First-principles data

1. PO adsorbed on Ni/Si-terminated NiSi(111): rev-vdW-DF2 smallest bond length between O of the adsorbate and Si of the surface 1.70 Å, smallest bond length between P of the adsorbate and Si of the surface 2.31 Å, O–P bond length in the adsorbate 1.69 Å
2. COOH adsorbed on Si-terminated tetragonal MoSi2(112): rev-vdW-DF2 smallest bond length between O of the adsorbate and Si of the surface 1.75 Å, smallest bond length between C of the adsorbate and Mo of the surface 2.23 Å, smallest bond length between C of the adsorbate and Si of the surface 2.29 Å, r_max(O–C), adsorbate-internal bonds 1.32 Å, O–H bond length in the adsorbate 1.00 Å
3. CO2 adsorbed on Si-terminated MnP-type RhSi(011) (axes b < a < c): rev-vdW-DF2 smallest bond length between O of the adsorbate and Si of the surface 1.74 Å, smallest bond length between C of the adsorbate and Rh of the surface 2.10 Å, smallest bond length between C of the adsorbate and Si of the surface 2.41 Å, r_max(O–C), adsorbate-internal bonds 1.36 Å
4. acetic acid adsorbed on bare CoSi2(111), ending in a Si-Co-Si trilayer, undissociated, 0.91 molecules/nm²: vdW-DF2 (remark: at best metastable, as a reacted form is lower in r2SCAN+rVV10) shortest O_ads–Si_surf bond distance 1.96 Å
5. SiO on the silicon-terminated PtSi(011) surface, Miller index referred to axes b < a < c: rev-vdW-DF2 smallest bond length between O of the adsorbate and Si of the surface 1.67 Å, smallest bond length between Si of the adsorbate and Pt of the surface 2.51 Å, shortest bond between an Si atom of the adsorbate and an Si atom of the surface 2.75 Å, O–Si bond length in the adsorbate 1.71 Å
6. atomic O adsorbed on Si-terminated C49-TiSi2(021) (axes a < c < b): rev-vdW-DF2 smallest bond length between O of the adsorbate and Si of the surface 1.70 Å, smallest bond length between O of the adsorbate and Ti of the surface 2.11 Å
7. SiHOC(CH3)(CHC(CH3)(O)) adsorption on Co/Si-terminated CoSi(100): rev-vdW-DF2 smallest bond length between O of the adsorbate and Si of the surface 1.81 Å, smallest bond length between C of the adsorbate and Co of the surface 2.08 Å, smallest bond length between Si of the adsorbate and Co of the surface 2.25 Å, shortest bond between an Si atom of the adsorbate and an Si atom of the surface 2.42 Å, smallest bond length between H of the adsorbate and Co of the surface 1.74 Å, longest intra-adsorbate C-C bond length 1.51 Å
8. atomic O adsorbed on amorphous Si3N4 with 4.3 NH2 and 4.3 NH per nm², θ = 0.86 nm⁻²: r²SCAN+rVV10 (remark: one small patch, and a learned potential made the glass; the surface is metastable, as it has a lower form; a bond of the surface opens) shortest O_ads–Si_surf bond distance 1.67 Å, shortest O_ads–N_surf bond distance 1.48 Å
9. Si(OEt)4 adsorbed on dried amorphous SiO2, with strained, exposed Si and 1.4 free OH per nm², undissociated, 0.69 molecules/nm²: r²SCAN+rVV10 (remark: one small patch, and a learned potential made the glass; the surface is metastable, as it has a lower form; at best metastable, as a reacted form is lower in r2SCAN+rVV10) shortest O_ads–Si_surf bond distance 1.83 Å, min. d(H···O), H-bond with surface O-H as the donor 1.92 Å, largest Δd(Si-O) on adsorption 0.082 Å, largest Δd(C-O) on adsorption 0.082 Å, maximum adsorption-induced C–C bond length change -0.012 Å
10. PO adsorption on Ni-terminated δ-Ni2Si(100), axes ordered b < a < c: rev-vdW-DF2 smallest bond length between O of the adsorbate and Si of the surface 1.77 Å, smallest bond length between O of the adsorbate and Ni of the surface 2.07 Å, smallest bond length between P of the adsorbate and Ni of the surface 2.18 Å, smallest bond length between P of the adsorbate and Si of the surface 2.62 Å, O–P bond length in the adsorbate 1.78 Å
11. SiH2OC(CH3)(CHC(CH3)(O)) adsorbed on Si-terminated IrSi(011) (axes b < a < c): rev-vdW-DF2 (remark: some starts fell apart, so it may be short-lived) smallest bond length between O of the adsorbate and Si of the surface 1.69 Å, smallest bond length between C of the adsorbate and Si of the surface 1.96 Å, smallest bond length between Si of the adsorbate and Ir of the surface 2.34 Å, smallest bond length between H of the adsorbate and Ir of the surface 1.70 Å, longest intra-adsorbate C-C bond length 1.52 Å, r_max(C–O), adsorbate-internal bonds 1.44 Å